DFT results

Compound & Space group & Functional & DOS within ~0.2 eV of E_F [states/eV per atom] \\
\hline
Al5SiTe4 & I4/m, no. 87 & r2SCAN+SOC & 0.264 \\